Simulation summary

1. tetragonal (P42/nmc) ZrO2 with Ti on 6.25% of the cation sites, clamped to the polar phase's (001) plane at -2% biaxial strain, in its own lowest orientation, one quasi-random Zr30Ti2O64 cell: r²SCAN (remark: not checked against measurements) pseudocubic lattice parameter, shortest axis 4.951 Å, length of the middle pseudocubic axis 5.182 Å, largest pseudocubic lattice parameter 5.276 Å
2. amorphous In-Ga-Zn oxide (In:Ga:Zn = 1:1:2), Zn atom (with a share of the trapped electrons; neighbours O at 1.95, 2.05 and 2.16 Å; nearest metal Ga at 2.39 Å; 3.61 Å from the defect) at an O vacancy holding one H (charge -1; as H on metal; the missing O was bonded to 1 Ga and 2 Zn; nearest metals Zn at 1.6 Å, Zn at 1.9 Å, Ga at 2.0 Å, Zn at 2.9 Å and Ga at 3.3 Å): r²SCAN (remark: a learned potential made the glass; it may ionize in a larger cell; metals trap two of the electrons, and in HSE06 such forms are almost never as stable as charge +1) s-electron gain inside the atomic sphere vs. the same atom with no defect 0.07
3. SiC [P63mc, no. 186], one Sb atom in place of Si at a (4,4) stacking fault (quadruple Shockley type) on the (0001) plane, 4H crystal, Zhdanov numbers ordered toward the Si face, Q = +1, vs. the same defect on a hexagonal bulk site on the energetically favored side of the polar fault: HSE06 on r2SCAN geometries (VASP) (remark: not checked against measurements; uncertain by about 0.01 eV from the potential step across the fault) relative energy of the site in a hexagonally stacked layer 0.9 Å from the fault centre towards the anion-terminated face 0.130 eV, site energy at 1.6 Å from the fault center toward the cation face (cubic stacking) 0.146 eV, site energy at 3.5 Å from the fault center toward the anion face (cubic stacking) 0.118 eV
4. extra N atom at an interstitial site in a stack of amorphous HfO2 between Ti3AlC(001) electrodes, in the outermost electrode plane at interface 1, 7.2×10¹³ cm⁻²: r²SCAN (remark: one site in one model; not checked against measurements) E_f at the electrode's E_F (N2 molecule reference) -3.01 eV
5. Ru [Fm-3m, no. 225], substitutional Pd on the Ru site at the (111) intrinsic stacking fault: PBEsol on rescaled r2SCAN geometries (VASP) (remark: not checked against measurements) E_seg at the site nearest the fault plane, negative for binding 0.419 eV, ΔE_seg (most favorable site near the fault, negative = segregation favored) -0.048 eV
6. wurtzite GaN with B on 4.17% of the cation sites, (0001) film at +3% biaxial strain, one quasi-random Ga46B2N48 cell: r²SCAN (remark: not checked against measurements) unit-cell edge length a 3.252 Å, cell length c 5.072 Å
7. clean (001) surface of monoclinic HfO2, ordered monolayer of the thiol C18H38S (R-SH → RS* + H*, R = octadecyl, H* on a surface anion), grafting density 3.79 molecules/nm², 1 per simulation cell: r2SCAN+rVV10 on rev-vdW-DF2 geometries (remark: this kind of calculation missed its lab check; such changes were mostly too negative) vacuum level shift ΔE_vac on coating, excluding band bending -1.17 eV
8. wurtzite-structure AlN with 18.8% cation-site occupancy by silicon and 6.25% charge-compensating metal-site vacancies, 0 GPa, one Al36Si9N48 quasirandom supercell, spatially uniform +P to −P switching through P6_3/mmc: r2SCAN+rVV10 (remark: not checked against measurements) polarization reversal barrier 230.9 meV per formula unit, total energy change on polarization reversal with the dopant configuration frozen 12.7 meV per formula unit, spontaneous polarization P_s (half the switched charge along c) 138.9 μC cm⁻²
9. 1T-HfS2 [P-3m1, no. 164], substitutional Ge impurity at the Hf site (GeHf): r2SCAN+rVV10 with HSE06 band edges (remark: a charge may not be stable) transition level ε(+2/0) measured from the VBM 0.04 eV, transition level ε(+2/0) measured down from the CBM 1.82 eV, transition level ε(0/-1) measured from the VBM 1.11 eV, transition level ε(0/-1) measured down from the CBM 0.75 eV, transition level ε(-1/-2) measured from the VBM 1.18 eV, transition level ε(-1/-2) measured down from the CBM 0.68 eV
10. exchange reaction TiI4(g) + TiCl4(g) → TiClI3(g) + TiCl3I(g): ωB97X-D3(BJ) molar entropy of the transition structure for elementary step 1 of 2 on the singlet PES relative to the separated reactants (298 K, 1 bar) -161.5 J/(mol K), ΔZPVE (TS minus isolated reactants, singlet PES, step 1 of 2) 1.1 kJ/mol
11. amorphous Al2O3 surface with an OH density of 7.2 nm⁻², reaction CoCp(CO)2 → Co(CO)2* + C5H5* (CoCp(CO)2 = dicarbonyl(cyclopentadienyl)cobalt), in-plane cell area 1.11 nm², pressure of the gas 10 Pa: transition-state theory on ωB97M-V//r2SCAN+rVV10 (remark: r2SCAN+rVV10 missed its lab check on sticking probabilities; a higher saddle may lie on the way; includes a surface proton's move; one patch of a glass that a learned potential made; other bonds change too; the saddle covers only part of the step; the slab has a lower form; with estimated vibrations) log10(k/s⁻¹) from the adsorbed state at 250 °C -6.2
12. reaction Ru(Me-amd)2(CO)2(g) + 6 Al(CH3CH(CH2)CH3)3(g) → RuAl6(s) + 6 CH3CH(CH3)CH3(g) + 25/2 CH3C(CH2)CH3(g) + 2 CH3CHNCH3(g) + 2 CO(g) + 2 NH3(g), Me-amd: N,N'-dimethylacetamidinate: RPBE//rev-vdW-DF2 (remark: this method missed its lab check, putting depositions too far uphill) E_elec(products) − E_elec(reactants) -2.16 eV, reaction free energy ΔG(T = 200 °C, p_i = 1 bar for each gas) -15.78 eV, reaction free energy ΔG(T = 300 °C, p_i = 1 bar for each gas) -18.41 eV, reaction free energy ΔG(T = 400 °C, p_i = 1 bar for each gas) -21.01 eV